{"compound": "ZnGe2SiTe2", "space_group": "R3m", "system": "sheet, 1 layer", "method": "PBE+D3(BJ)", "cleaving energy [J/m2]": 0.62}
{"compound": "MoNbSe8W2", "space_group": "Pmm2", "method": "optB88-vdW", "remark": "doubtful: it includes the strain energy of another functional's geometry", "energy relative to the composition-weighted average of NbW3Se8 and NbMo3Se8 in their Pmm2 forms [meV/atom]": 0.545}
{"compound": "galena (PbS)", "space_group": "Fm-3m", "method": "GGA-PBEsol", "calculated highest occupied to lowest unoccupied eigenvalue gap [eV]": 0.127}
{"compound": "Cd2MgO6Zn3(100) slab", "space_group": "C2", "system": "film thickness 15.2 Å", "method": "r²SCAN", "calculated VBM–CBM gap [eV]": 1.17}
{"compound": "Bi2GaO6Sc", "space_group": "R3", "system": "Pb(Bi) (site 1 of 2), 1 out of 8", "method": "GGA-PBE", "remark": "doubtful: it includes the strain energy of another functional's geometry", "energy of substitution [eV]": 1.20}
{"compound": "K2NiF4-type Ba2O4Ru(001) slab", "space_group": "I4/mmm", "system": "film thickness 20.0 Å", "method": "GGA-PBE", "surface energy σ [J/m2]": 0.39}
{"compound": "ordered Mg0.5Zn0.5O", "space_group": "R-3m", "system": "Li(Mg), 1 out of 7", "method": "GGA-PBEsol", "unit cell dimension a [Å]": 2.998, "unit-cell edge length c [Å]": 14.59, "average nearest-neighbor distance at the 6-coordinate dopant site [Å]": 2.157, "relative variation of the volume per atom [%]": -0.780}
{"compound": "In3P2As", "space_group": "P3m1", "system": "(11-20) surface, 6.3 Å film", "method": "GGA-PBEsol", "surface energy σ [J/m2]": 0.67}
{"compound": "Al2Ga(100) slab", "space_group": "C2/m", "system": "film thickness 14.1 Å", "method": "GGA-PBEsol", "surface energy σ [J/m2]": 0.74}
{"compound": "ordered Ge0.5Si0.5O2(001) slab", "space_group": "P-421m", "system": "film thickness 16.7 Å", "method": "r²SCAN", "electron affinity [eV]": 5.23}
{"compound": "ordered TiSi0.75Ge0.25", "space_group": "Pmmm", "system": "Nb(Ti) (site 1 of 2), 6.25% Nb-doped", "method": "GGA-PBEsol", "unit cell dimension a [Å]": 3.614, "cell parameter along the b axis [Å]": 4.281, "unit-cell edge length c [Å]": 7.553, "average nearest-neighbor distance at the 12-coordinate dopant site [Å]": 2.777, "relative variation of the volume per atom [%]": 0.482}
{"compound": "chalcopyrite ZnSnAs2", "space_group": "I-42d", "system": "(110) surface, 4.1 Å film", "method": "optB88-vdW", "ionization potential [eV]": 5.15}
{"compound": "NW", "space_group": "P63mc", "method": "GGA-PBEsol", "DOS near EF (about ±0.2 eV) [states/eV per atom]": 0.672, "⟨vF⟩ [10⁵ m/s]": 4.001}
{"compound": "Al2AsB2PSb2", "space_group": "R3m", "method": "GGA-PBEsol", "harmonic mean of the directional hole effective masses [m_0]": 0.237}
{"compound": "ordered In0.75Ga0.25P", "space_group": "P1", "system": "Ti(In) (site 3 of 3), 1 out of 12", "method": "GGA-PBEsol", "remark": "doubtful: the moment doesn't fit the electron count, so bands are partly filled on this k-mesh", "net spin magnetisation per cell [μ_B]": 0.833, "maximum local spin moment [μ_B]": 0.519}
{"compound": "AsGa3P2(010) slab", "space_group": "Imm2", "system": "film thickness 11.8 Å", "method": "RPBE", "ionization potential [eV]": 5.08}